Calculations on CaPd2As [Pnma] with r²SCAN yield a degree of current spin polarization (negative when minority-spin dominated) of 0.00 %, a smallest principal plasma frequency of 1.80 eV, a plasma frequency maximized over polarization directions of 3.26 eV, a ρλ product of 28.2 10⁻¹⁶ Ω m², a ρλ figure of merit along the optimum axis of 18.7 10⁻¹⁶ Ω m² and a ρ_0λ along the worst transport axis of 48.9 10⁻¹⁶ Ω m².